Calculations on the reaction B-C + H2O → B-OH + H-C of one molecule with one B-C bond in amorphous SiBCN with 8 at.% H (Si₂₈B₂₄N₅₄C₈H₁₀ model) (at one 1.64 Å bond picked for a low transition state and for a low product, with the attacked B bonded to 1 N and 2 C, and the leaving C to 2 B and 2 Si at angles of 91°, 117° and 121° to the bond, in the product) with r2SCAN+rVV10 (remark: the glass is a bond-switching model; the molecule splits at another bond first) yield an interatomic distance from the attacked B center to the leaving-group C of 2.99 Å, a separation between the B under attack and the incoming molecule's O of 1.36 Å, a distance between the attacking molecule's oxygen and the transferring hydrogen of 2.50 Å and a leaving C–transferred H separation of 1.10 Å.